Calculations on Cd$_2$SSe (Cm) (Cm chemical order, 56% hetero-pairs) with WC yield a heat of formation of -0.60 eV per atom. With r²SCAN, we obtain for Mg$_3$Ti$_2$O$_7$ (Cmc2$_1$) (remark: doubtful: it includes the strain energy of another functional's geometry) a heat of formation of -3.18 eV per atom. With PET-MAD-S 1.6 (machine-learned potential), we obtain for SrBPF$_{10}$ (P$\bar{6}$2m) a heat of formation of -3.32 eV per atom. Calculations on MoSiC$_2$ (P6$_3$mc) with revPBE (remark: doubtful: it includes the strain energy of another functional's geometry) yield a heat of formation of 0.27 eV per atom. Calculations on anti-CdI2-type Ti$_2$O (P$\bar{3}$m1) with MS2 (remark: doubtful: it includes the strain energy of another functional's geometry) yield a heat of formation of -1.86 eV per atom. With PBE+D3(BJ), we obtain for GaSbSeTe$_2$ (R3m) a heat of formation of -0.21 eV per atom. Calculations on Ge$_2$BiSb$_3$S$_8$ (R3m) with PET-OMAD-S (machine-learned potential) (remark: doubtful: it includes the strain energy of another functional's geometry) yield a heat of formation of -0.25 eV per atom. Calculations on HfWNb2Si4 (Pm) with GGA-PBE yield a heat of formation of -0.45 eV per atom. With PET-MAD-S 1.6 (machine-learned potential), we obtain for Cd$_2$NF (P$\bar{3}$m1) a heat of formation of -0.55 eV per atom. Calculations on RhTe2 (Pnnm) with WC (remark: doubtful: it includes the strain energy of another functional's geometry) yield a heat of formation of -0.42 eV per atom. Calculations on Mo$_2$Se$_3$Te (P$\bar{3}$m1) with optB86b-vdW yield a heat of formation of -0.56 eV per atom. Calculations on Bi$_2$S$_2$Te (I4$_1$md) with MACE-MPA-0+D3(BJ) (machine-learned potential) yield a heat of formation of -0.15 eV per atom.